HSE06 hybrid DFT predicts that ordered Mg0.75Zn0.25Te(210) (P-43m, No. 215) (Te-terminated, with 2 Mg beneath, from the bulk band edges) has a conduction band minimum below the vacuum level of 3.5 eV. r2SCAN meta-GGA gives ordered Ga0.25Al1.75O3(10-11) (R-3, No. 148) (terminated by 4 O, with 4 Al beneath, from the bulk band edges) a valence band maximum below the vacuum level of 7.3 eV. r2SCAN with HSE06 band edges predicts that a missing Pt atom in Hf2ZrPt4Sb4 (I-42m, No. 121) (at the chemical potential limit most favorable to the defect) has a formation energy for E_F in the middle of the band gap of 1.20 eV. r2SCAN meta-GGA predicts that a complex of Sc incorporated on the Hf sublattice and La incorporated on the Hf sublattice in ordered Hf0.5Zr0.5O2 (Pc, No. 7) (chemically ordered alloy) (remark: the host may rearrange around La_Hf–Sc_Hf(0)) has a (−2/0) defect level above the top of the valence band of 0.50 eV. r2SCAN meta-GGA predicts that alpha-copper(II) orthovanadate(010) (terminated by half a layer of Cu, with O beneath) has a local magnetic moment of the topmost Cu atoms of 0.55 μB. r2SCAN meta-GGA gives the (10-10) surface of Mg3Pt (P63/mmc) (ending in half a plane of Mg over Mg2Pt) an azimuthally averaged tensile surface stress of 2.1 N/m. r2SCAN+rVV10 with HSE06 band edges gives a missing Te atom in ordered AgAlTe1.5S0.5 (C2, No. 5) (2a site at (0, 0.7, 0)) a ZPL for capture of a valence-band hole (initial charge state -1) of 1.38 eV, a d_FC (hole capture, initial charge state -1) of 0.36 eV, a peak photon energy emitted if hole capture by the -1 charge state is radiative of 1.02 eV and a spectral width of the emission at T = 300 K (h⁺ capture, initial q = -1) of 0.33 eV. r2SCAN meta-GGA gives β-NiGa(100) (terminated by half a layer of Ga, with Ni beneath) a work function φ of 4.2 eV.